DFT results

According to DFT (r2SCAN), Sr3WN4 (C2/c) has a mean Bader effective charge QB of Sr of 1.51 e, a mean Bader effective charge QB of W of 2.26 e and a mean Bader effective charge QB of N of -1.69 e.
At the DFT (r2SCAN) level, Al3EuGa (I4mm, tetragonal) shows a mean Bader effective charge QB of Eu of 1.24 e, a mean Bader effective charge QB of Ga of -2.10 e and a mean Bader effective charge QB of Al of 0.29 e.
According to DFT (r2SCAN), Sr5Zn4Ga (P4/mmm) has a mean Bader effective charge QB of Sr of 1.24 e, a mean Bader effective charge QB of Zn of -1.21 e and a mean Bader effective charge QB of Ga of -1.36 e.
According to DFT (r2SCAN), SiY2Zn5 (Cmcm, orthorhombic) has a mean Bader effective charge QB of Y of 1.67 e, a mean Bader effective charge QB of Zn of -0.42 e and a mean Bader effective charge QB of Si of -1.23 e.
According to DFT (r2SCAN), Y(CO3)F (P-62m) has a mean Bader effective charge QB of Y of 2.40 e, a mean Bader effective charge QB of C of 2.40 e, a mean Bader effective charge QB of O of -1.33 e and a mean Bader effective charge QB of F of -0.81 e.
According to DFT (r2SCAN), Sr2CmNbO6 (P21/c, monoclinic) has a mean Bader effective charge QB of Sr of 1.61 e, an average Bader charge of Cm of 2.07 e, a mean Bader effective charge QB of Nb of 2.86 e and a mean Bader effective charge QB of O of -1.36 e.
According to r2SCAN+U, LiNiO10Si4 (P2/c, monoclinic) has a mean Bader effective charge QB of Li of 0.90 e, a mean Bader effective charge QB of Ni of 1.62 e, a mean Bader effective charge QB of Si of 3.36 e and a mean Bader effective charge QB of O of -1.60 e.
At the r2SCAN+rVV10 level, C16H12O9 (P-1) shows a mean Bader effective charge QB of C of 0.42 e, a mean Bader effective charge QB of H of 0.37 e and a mean Bader effective charge QB of O of -1.24 e.